rev-vdW-DF2 predicts that In2TiTe3 [P2_1/m, monoclinic] has a cell volume per atom of 29.4 Å^3/atom.